Simulation summary

## BiNbO3 (F-43m)
r2SCAN+rVV10 results
total magnetic moment per atom: 0.00 Bohr magnetons per atom

## AlTiS3 (C2/m)
r2SCAN+U+rVV10 results
total magnetic moment per atom: 0.00 Bohr magnetons per atom

## Re (R-3c)
DFT-r2SCAN results
total magnetic moment per atom: 0.00 Bohr magnetons per atom

## BSc2 (P-3m1)
DFT-r2SCAN results
remark: the magnetic order is undecided
total magnetic moment per atom: 0.00 Bohr magnetons per atom

## BiGaO3 (Pc)
r2SCAN+rVV10 results
total magnetic moment per atom: 0.00 Bohr magnetons per atom

## OScZn (P4/mmm)
DFT-r2SCAN results
remark: the magnetic order is undecided
total magnetic moment per atom: 0.03 Bohr magnetons per atom

## AsF5 (I4/m)
r2SCAN+rVV10 results
total magnetic moment per atom: 0.00 Bohr magnetons per atom

## CsHgBi (Cmcm)
DFT-r2SCAN results
total magnetic moment per atom: 0.00 Bohr magnetons per atom

## ZnIn2GeN4 (R3m)
DFT-r2SCAN results
total magnetic moment per atom: 0.00 Bohr magnetons per atom

## orthorhombic AgInSe2
r2SCAN+rVV10 results
total magnetic moment per atom: 0.00 Bohr magnetons per atom

## cubic Be3N2
DFT-r2SCAN results
total magnetic moment per atom: 0.00 Bohr magnetons per atom

## TeW3 (P4/nmm)
DFT-r2SCAN results
total magnetic moment per atom: 0.00 Bohr magnetons per atom

## CoMn2SnTi2 (P-3m1)
DFT-r2SCAN results
total magnetic moment per atom: 0.85 Bohr magnetons per atom

## CoCrRuSi (F-43m)
DFT-r2SCAN results
total magnetic moment per atom: 0.75 Bohr magnetons per atom

## F2MgO6S2 (P-3)
r2SCAN+rVV10 results
total magnetic moment per atom: 0.00 Bohr magnetons per atom

## Co4Ge2Zr (P42/mnm)
DFT-PBEsol results
remark: the magnetic order is undecided
total magnetic moment per atom: 0.26 Bohr magnetons per atom

## La2MgSnO6 (P21/c)
DFT-HSE06 results
total magnetic moment per atom: 0.00 Bohr magnetons per atom

## Ni2Sb2Se5 (P2/m)
r2SCAN+rVV10 results
total magnetic moment per atom: 0.01 Bohr magnetons per atom

## Cu2NiW (P-3)
DFT-r2SCAN results
remark: the magnetic order is undecided
total magnetic moment per atom: 0.01 Bohr magnetons per atom

## Fe2GeRh2Si3ThY (P4mm)
DFT-r2SCAN results
total magnetic moment per atom: 0.54 Bohr magnetons per atom

## NScZn (Amm2)
DFT-r2SCAN results
total magnetic moment per atom: 0.00 Bohr magnetons per atom

## Nb3GaGe (Pmc21)
DFT-r2SCAN results
total magnetic moment per atom: 0.00 Bohr magnetons per atom

## CdTe3Th4 (Im-3m)
r2SCAN+rVV10 results
total magnetic moment per atom: 0.00 Bohr magnetons per atom

## Cr2NbO6 (P2/c)
r2SCAN+U results
remark: the magnetic order is undecided
total magnetic moment per atom: 0.22 Bohr magnetons per atom